Within rev-vdW-DF2, CH2CC* + O* -> CHCC* + OH* on Ni (111) is found to have a C-H bond length in the transition state (breaking bond) of 1.55 Å, a H-O bond length in the transition state (forming bond) of 1.15 Å, a rigid-slab imaginary frequency at the first-order saddle point, given as a positive number of 1189 cm^-1, a Bader charge on the adsorbate in the transition state (net) of -1.35 e and a zero-point energy contribution to the forward activation barrier of -0.18 eV.
Within rev-vdW-DF2, the reaction Cu(dmap)* → Cu(CH3N(CH3)CH2C(CH3)O)* + H* on Al-terminated θ-CuAl2(001) (dmap: 1-dimethylamino-2-propoxide) (remark: the barrier may be too low, as DFT didn't follow the whole path) is found to have a C-H bond length in the transition state (breaking bond) of 2.14 Å, a rigid-slab imaginary frequency at the first-order saddle point, given as a positive number of 241 cm^-1, a Bader charge on the adsorbate in the transition state (net) of -1.28 e and a zero-point energy contribution to the forward activation barrier of -0.23 eV.
Within rev-vdW-DF2, the dissociation of adsorbed CH3CH2CH2C into adsorbed CH3CH2CHC and H on Ru(0001) is found to have a C-H bond length in the transition state (breaking bond) of 1.60 Å, a rigid-slab imaginary frequency at the first-order saddle point, given as a positive number of 808 cm^-1, a Bader charge on the adsorbate in the transition state (net) of -0.48 e and a zero-point energy contribution to the forward activation barrier of -0.13 eV.
the surface reaction acac(ads) → CH3C(O)CHC(CH2)O(ads) + H(ads) on Mo(111) (acac: acetylacetonate) was studied in rev-vdW-DF2, where its C-H bond length in the transition state (breaking bond) equals 1.55 Å, its rigid-slab imaginary frequency at the first-order saddle point, given as a positive number equals 982 cm^-1, its Bader charge on the adsorbate in the transition state (net) equals -1.76 e and its zero-point energy contribution to the forward activation barrier equals -0.16 eV.
the formation of CH3* and an adsorbed hydrogen atom from CH4* on silicon-terminated C49-type TiSi2(021) (Miller indices for a < c < b) was studied in rev-vdW-DF2 (remark: the barrier may be too low, as DFT didn't follow the whole path), where its C-H bond length in the transition state (breaking bond) equals 1.70 Å, its rigid-slab imaginary frequency at the first-order saddle point, given as a positive number equals 300 cm^-1, its Bader charge on the adsorbate in the transition state (net) equals -0.77 e and its zero-point energy contribution to the forward activation barrier equals -0.11 eV.
the reaction CH3CHCHC* → CH3CCHC* + H* on Si-terminated HfSi(210) (axes b < c < a) was studied in rev-vdW-DF2, where its C-H bond length in the transition state (breaking bond) equals 1.67 Å, its rigid-slab imaginary frequency at the first-order saddle point, given as a positive number equals 892 cm^-1, its Bader charge on the adsorbate in the transition state (net) equals -2.08 e and its zero-point energy contribution to the forward activation barrier equals -0.17 eV.
the dissociation of adsorbed CH2C into adsorbed CHC and H on Ir(111) was studied in rev-vdW-DF2, where its C-H bond length in the transition state (breaking bond) equals 1.60 Å, its rigid-slab imaginary frequency at the first-order saddle point, given as a positive number equals 1003 cm^-1, its Bader charge on the adsorbate in the transition state (net) equals -0.40 e and its zero-point energy contribution to the forward activation barrier equals -0.20 eV.
Within rev-vdW-DF2, CH2C(CH2)C(CH2)CH2* dissociation to CH2C(CH)C(CH2)CH2* + H* over the Ru/Si-terminated CsCl-type RuSi(110) slab is found to have a C-H bond length in the transition state (breaking bond) of 1.70 Å, a rigid-slab imaginary frequency at the first-order saddle point, given as a positive number of 793 cm^-1, a Bader charge on the adsorbate in the transition state (net) of -1.49 e and a zero-point energy contribution to the forward activation barrier of -0.11 eV.
Within rev-vdW-DF2, the dissociation of adsorbed CH3CH(CH2)NC(CH3)O into adsorbed CH3CH(CH)NC(CH3)O and H on Co(0001) is found to have a C-H bond length in the transition state (breaking bond) of 1.62 Å, a rigid-slab imaginary frequency at the first-order saddle point, given as a positive number of 865 cm^-1, a Bader charge on the adsorbate in the transition state (net) of -0.96 e and a zero-point energy contribution to the forward activation barrier of -0.13 eV.
Within rev-vdW-DF2, the dissociation of adsorbed CH3CHCHCH2 into adsorbed CH2CHCHCH2 and H on Rh(111) is found to have a C-H bond length in the transition state (breaking bond) of 1.34 Å, a rigid-slab imaginary frequency at the first-order saddle point, given as a positive number of 423 cm^-1, a Bader charge on the adsorbate in the transition state (net) of -0.02 e and a zero-point energy contribution to the forward activation barrier of -0.12 eV.
the decomposition CH3NHCH* → CH3NHC* + H* over MnP-structured RhSi (011), Si termination, axes b < a < c was studied in rev-vdW-DF2, where its C-H bond length in the transition state (breaking bond) equals 1.51 Å, its rigid-slab imaginary frequency at the first-order saddle point, given as a positive number equals 968 cm^-1, its Bader charge on the adsorbate in the transition state (net) equals -0.46 e and its zero-point energy contribution to the forward activation barrier equals -0.18 eV.
the reaction CH3C(O)CHCC* → CH2C(O)CHCC* + H* on Si-terminated CoSi2(111) was studied in rev-vdW-DF2, where its C-H bond length in the transition state (breaking bond) equals 1.56 Å, its rigid-slab imaginary frequency at the first-order saddle point, given as a positive number equals 1156 cm^-1, its Bader charge on the adsorbate in the transition state (net) equals -3.03 e and its zero-point energy contribution to the forward activation barrier equals -0.19 eV.
Within rev-vdW-DF2, the reaction CH3CH(CH3)NC(CH3)N* + O* → CH3C(CH3)NC(CH3)N* + OH* on Cu(111) is found to have a C-H bond length in the transition state (breaking bond) of 1.38 Å, a H-O bond length in the transition state (forming bond) of 1.21 Å, a rigid-slab imaginary frequency at the first-order saddle point, given as a positive number of 1363 cm^-1, a Bader charge on the adsorbate in the transition state (net) of -1.50 e and a zero-point energy contribution to the forward activation barrier of -0.17 eV.
Within rev-vdW-DF2, the reaction CH3C(C)CH3* → CH3C(C)CH2* + H* on Mo/N-terminated β-Mo2N(001) is found to have a C-H bond length in the transition state (breaking bond) of 1.48 Å, a rigid-slab imaginary frequency at the first-order saddle point, given as a positive number of 847 cm^-1, a Bader charge on the adsorbate in the transition state (net) of -1.11 e and a zero-point energy contribution to the forward activation barrier of -0.12 eV.
Within rev-vdW-DF2, H atom transfer from adsorbed CH2NH2 to the Si-terminated (112) surface of tetragonal WSi2, leaving CHNH2* (remark: the barrier may be too low, as DFT didn't follow the whole path) is found to have a C-H bond length in the transition state (breaking bond) of 1.82 Å, a rigid-slab imaginary frequency at the first-order saddle point, given as a positive number of 162 cm^-1, a Bader charge on the adsorbate in the transition state (net) of -0.52 e and a zero-point energy contribution to the forward activation barrier of -0.18 eV.
Within rev-vdW-DF2, the reaction W((CH3)3CN)2* → W(CH3C(CH2)(CH3)N)((CH3)3CN)* + H* on W(110) is found to have a C-H bond length in the transition state (breaking bond) of 1.41 Å, a rigid-slab imaginary frequency at the first-order saddle point, given as a positive number of 1014 cm^-1, a Bader charge on the adsorbate in the transition state (net) of -1.91 e and a zero-point energy contribution to the forward activation barrier of -0.20 eV.